Q: What does r2SCAN meta-GGA give for interstitial H (H_i) in TiBe2C2 (space group P-3m1)?
A: The interstitial hydrogen binding energy is -1.35 eV, the ΔV_rel(H_i) is 2.8 Å^3 and the H-induced change in net cell magnetic moment (one atom added) is 0.00 Bohr magnetons.

Task: estimate the r2SCAN meta-GGA result for the (011) surface of Pd5Pb3 (space group P2/c).
Answer: surface energy per unit area 0.8 J m-2

Q: What does r2SCAN meta-GGA give for Mg4Ag11Be (space group P4mm)?
A: The total magnetic moment per atom is 0.0 μB/atom.

Q: What does r2SCAN meta-GGA give for the (11-2) facet of LiSn4Se8 (space group C2/m)?
A: The surface energy per unit area is 0.2 J m-2.

Task: estimate the r2SCAN meta-GGA result for the (02-21) facet of TaNi4Be (space group R3m) (no spin).
Answer: surface energy per unit area 2.7 J m-2

Q: What does r2SCAN meta-GGA give for the (001) facet of Zr2Al5Ge (space group Cmmm)?
A: The surface energy per unit area is 1.6 J m-2.

Q: What does HSE06 hybrid DFT give for RbGa3Te4 (space group Pbam)?
A: The calculated direct band gap is 1.46 eV.

Task: estimate the r2SCAN meta-GGA result for Hf8Cu5Pb2H2 (space group Cmmm) (no spin).
Answer: mean atomic volume 18 Å^3/atom

Task: estimate the HSE06 hybrid DFT result for Mo4SbTe7 (space group C2/m).
Answer: calculated band gap 0.0 eV

Task: estimate the GGA-PBEsol result for Ta3RuSn2C (space group Fd-3m).
Answer: total magnetic moment per atom 0.0 μB/atom

Q: What does r²SCAN+rVV10 give for Cs6ZnAs2Te (space group R-3m)?
A: The mass per unit volume is 3.91 g/cm^3, the E_compound − E_competing phases is 7 meV atom⁻¹ and the cohesive energy is 2.28 eV per atom.

Task: estimate the r2SCAN meta-GGA result for the (0001) facet of Ca2CuSi3 (space group P6/mmm).
Answer: surface energy per unit area 1.2 J m-2

Q: What does r2SCAN meta-GGA give for TmCo4Sn6 (space group I-42m)?
A: The formation energy is -0.1 eV per atom.

Task: estimate the r2SCAN meta-GGA result for a neutral O vacancy in La2AlRuO6 (space group P21/c) (O-rich).
Answer: ΔE_f 4.8 eV

Q: What does HSE06 hybrid DFT give for WTeS (space group Cmc21)?
A: The calculated direct band gap is 1.67 eV.

Q: What does r²SCAN+rVV10 give for Zn2InSbN4 (space group Pmn21)?
A: The mass per unit volume is 6.58 g/cm^3, the E_compound − E_competing phases is 11 meV atom⁻¹ and the cohesive energy is 3.58 eV per atom.

Task: estimate the r2SCAN meta-GGA result for the (01-12) facet of Zr2TaC2N (space group P-3m1).
Answer: workfunction 2.9 eV

Task: estimate the r²SCAN+rVV10 result for BaCu2TiS4 (space group P3121).
Answer: total magnetic moment per atom 0.0 μB/atom

Task: estimate the r2SCAN meta-GGA result for Mg5PtV12O36 (space group P-1).
Answer: bulk modulus 64 GPa

Task: estimate the r2SCAN meta-GGA result for Sr2Pt(OH)2S2 (space group P21/c).
Answer: mean atomic volume 17 Å^3/atom

Q: What does r²SCAN+rVV10 give for RbTaNb2O8 (space group P1)?
A: The formation energy is -2.9 eV per atom.

Task: estimate the GGA-PBEsol result for the (001) facet of MgTi2O4 (space group Cmcm).
Answer: workfunction 3.0 eV

Q: What does r2SCAN meta-GGA give for KC2PO4N4H6 (space group Fdd2)?
A: The calculated direct band gap is 5.96 eV.

Task: estimate the r²SCAN+rVV10 result for the (21-32) surface of Nb5Ge3C (space group P63/mcm).
Answer: workfunction 4.2 eV